Computed values

Compound & Space group & Case & Functional & Remark & Result \\
\hline
Cd1 Cl6 Mn2 & P$\bar{3}$1m & - & r2SCAN+U+rVV10 & the magnetic order is undecided & net spin moment 0.00 Bohr magnetons per atom \\
Ti6In2O & C2/m & - & PBEsol & - & ΔE$_{f}$ -0.80 eV per atom \\
double perovskite Ba$_{2}$LuOsO$_{6}$ & - & (311) slab & r2SCAN & may be polar & γ$_{surf}$ 1.50 J m-2 \\
olivine-type Mn$_{2}$SiS$_{4}$ & - & - & hybrid HSE06, quasi-harmonic to first order & - & average linear thermal expansion coefficient at 300 K (HSE06) 11.9 ppm/K; linear expansion coefficient α averaged over 300–1000 K with the HSE06 hybrid functional 12.7 ppm/K; mode-averaged Gruneisen parameter ⟨γ⟩ from HSE06 at T = 300 K 1.14; (∂P/∂T)_V at 300 K (HSE06) 2.05 MPa/K \\
geikielite (MgTiO$_{3}$) & R$\bar{3}$ & temperature: 300, mass of: Mg, mass: 55.9 & Boltzmann equation in r2SCAN, with Mg's mass set to 55.9 & - & wave-like tunneling fraction of the lattice thermal conductivity at 300 K from the Boltzmann transport equation in r2SCAN with the mass of one element altered 4.59 %; four-phonon contribution to the total scattering rate of heat-carrying phonons at 300 K with one element's mass modified (BTE, r2SCAN) 4.7 %; phonon mean free path at 50% cumulative lattice thermal conductivity at 300 K (BTE, r2SCAN, one element's mass changed) 61.7 nm; κ$_{ph}$,a (300 K, r2SCAN BTE, modified mass for one atomic species) 10.89 W m-1 K-1; κ$_{L}$ along b at 300 K (r2SCAN, phonon BTE, modified mass for one element) 10.89 W m-1 K-1; phonon thermal conductivity in the c direction at 300 K from the BTE with r2SCAN force constants and one element assigned a different mass 10.80 W m-1 K-1 \\
Br1 Nb1 Te4 & C2/c & - & HSE06 & - & net spin moment 0.00 Bohr magnetons per atom \\
Ca1 P1 Rh1 & Pnma & - & Meep, on r2SCAN+rVV10 & - & wire grid polarizer contrast ratio at 365 nm 21.7 dB; pass-axis transmittance of the wire grid at 365 nm 66 % \\
Cu4 Te4 Ti1 & I$\bar{4}$2m & - & r2SCAN & - & ρ 6.31 g/cm3; formation energy with respect to competing phases 0 meV per atom; cohesive energy E$_{c}$ 3.61 eV per atom \\
Pd3 Se4 Y1 & Pm$\bar{3}$n & - & r2SCAN & - & ΔE$_{f}$ -0.90 eV per atom \\
Al1 Ga1 In1 Sb3 & Imm2 & - & HSE06 & - & calculated smallest direct gap 0.95 eV \\
ordered CdSe$_{0.2}$S$_{0.8}$ & Cmc2$_{1}$ & - & r2SCAN+rVV10 & - & V/N 25.7 A^3/atom \\
Mg3 S2 Se1 & Cc & - & HSE06 & - & calculated bandgap energy 4.10 eV \\
Cu3 S8 Ta2 Tl3 & C2 & - & r2SCAN & - & ρ 5.87 g/cm3; formation energy with respect to competing phases -8 meV per atom; cohesive energy E$_{c}$ 4.38 eV per atom \\
S1 Te3 Y3 & I4$_{1}$32 & - & r2SCAN & - & ΔE$_{f}$ -1.81 eV per atom \\
Ga1 Mg1 N1 O1 & Pca2$_{1}$ & - & HSE06 & - & calculated bandgap energy 3.43 eV \\
Ti2TlC & P63/mmc & - & r2SCAN & - & G-modulus 96 GPa; E-modulus 234 GPa \\